Computed values

AlGa2InSb4 (space group No. 6), +1.6% biaxial strain in the (001) plane / PET-OMAD-S (machine-learned potential) / E<sub>strain</sub>: 4.472 meV per atom / ⟨σ<sub>∥</sub>⟩ (tension positive): 1.461 GPa
tetragonal Hf-Zr-Au-In compound HfZr<sub>3</sub>Au<sub>6</sub>In<sub>6</sub> (space group #121), ε<sub>biax</sub> = -1.6% in the (001) plane / DFT-PBE / a: 5.995 Å / unit-cell parameter c: 17.98 Å / mass density: 11.93 g cm⁻³ / avg. NN distance r<sub>NN</sub>: 2.991 Å / shortest In–neighbor distance in the first coordination shell: 2.985 Å / maximum first-shell bond length around indium: 3.129 Å
hexagonal WRuSi (tungsten ruthenium silicide) (space group #189) / r2SCAN+rVV10 (remark: doubtful: it includes the strain energy of another functional's geometry) / enthalpy of formation: -0.2 eV per atom
HfTeF2 (space group P4/mmm) / DFT-PBEsol (remark: without LO-TO splitting) / maximum zone-center phonon frequency (no LO-TO splitting): 448 cm-1
GaAlBi2 (space group P-4m2) / PET-OMAD-S (machine-learned potential) / elastic stiffness constant C<sub>44</sub>: 26.25 GPa / ν<sub>VRH</sub>: 0.296 / longitudinal sound speed in the polycrystalline material: 3.172 km s⁻¹ / speed of sound (shear waves, polycrystal): 1.708 km s⁻¹ / elastic Debye temperature θ<sub>D</sub>: 179.0 K
tetragonal Sn<sub>2</sub>Pb<sub>2</sub>Se<sub>3</sub>Te (space group #123) / DFT-PBEsol / enthalpy of formation: -0.4 eV per atom
trigonal Mg<sub>6</sub>S<sub>3</sub>SeTe<sub>2</sub> (space group #156) / PET-OMat-S (machine-learned potential) / enthalpy of formation: -1.2 eV per atom
hcp platinum (space group #194), ε<sub>biax</sub> = +4.5% in the (0001) plane / DFT-PBEsol (remark: without LO-TO splitting) / maximum zone-center phonon frequency (no LO-TO splitting): 186 cm-1
monoclinic Ge<sub>4</sub>S<sub>5</sub>Se<sub>3</sub> (space group #8) / DFT-PBEsol / mass density: 4.711 g cm⁻³ / avg. NN distance r<sub>NN</sub>: 2.442 Å / a: 12.13 Å / cell parameter along the b axis: 6.908 Å / unit-cell parameter c: 7.062 Å / conventional unit cell angle β: 125.0 deg
monoclinic GaAl<sub>7</sub>As<sub>8</sub> (gallium aluminum arsenide) (space group #12), uniaxial strain ∥ [100]: -2.25% / PET-OMAD-S (machine-learned potential) / mean atomic volume: 18 Å^3/atom
GeSb<sub>2</sub>SeTe<sub>3</sub>, atomically thin sheet / optB88-vdW (remark: doubtful) / ionization potential: 4.8 eV
tetragonal SrCaGaSbO<sub>6</sub> (space group #82) / HSE06@PBE / theoretical smallest direct gap: 3.502 eV
cubic BeO (beryllia) (space group #216), +1.6% equibiaxial strain in (111), other strain components zero / DFT-r2SCAN / E<sub>strain</sub>: 5.766 meV per atom / ⟨σ<sub>∥</sub>⟩ (tension positive): 8.487 GPa
rhombohedral Mg-Ce-Pt-Ag compound Mg<sub>4</sub>CePtAg<sub>2</sub> (space group #166), uniaxial strain ∥ [11-20]: -1.5% / PET-OMat-S (machine-learned potential) / mean atomic volume: 22 Å^3/atom
rhombohedral NaLiTa<sub>2</sub>O<sub>6</sub> (sodium lithium tantalum oxide) (space group #146), uniaxial strain ∥ [0001]: +0.75% / DFT-PBE / E<sub>strain</sub>: 0.333 meV per atom / uniaxial normal stress (compression negative): 1.402 GPa
orthorhombic CoPtPAs (space group #25) / DFT-r2SCAN / near-Fermi-level density of states (DOS, window half-width ≈ 0.2 eV): 0.572 states/eV per atom